Computed values

compound & symmetry & case & method & lattice strain perpendicular to the (0001) planes [%] \\
\hline
AuFeOS & R3m & (0001) in-plane biaxial strain of +2.4% & rev-vdW-DF2 & -2.445 \\